Simulation summary

La3InO6 in Cmc21 by r²SCANh → calculated least direct gap 4.24 eV, calculated band gap with spin-orbit coupling 4.10 eV, density 6.36 g/cm³, energy above competing phases 30 meV/atom